DFT results

Sb2Se2Te [R3m] by Boltzmann equation in r²SCAN+rVV10 => mean phonon Γ/ω (r2SCAN+vdW, 300 K) 8.2 %
Ag3SnTe3 [R-3], temperature: 300 by Boltzmann equation in r²SCAN+rVV10 => mean phonon Γ/ω (r2SCAN+vdW, 300 K) 23.5 %
Se4SnZr [P2/m], temperature: 300 by Boltzmann equation in r²SCAN+rVV10 => mean phonon Γ/ω (r2SCAN+vdW, 300 K) 5.7 %, fractional contribution of intermode tunnelling to κ_ph at T = 300 K from the phonon Boltzmann equation in r2SCAN 7.00 %
AsBiIn2 [I-42d] by Boltzmann equation in r²SCAN+rVV10 => mean phonon Γ/ω (r2SCAN+vdW, 300 K) 1.6 %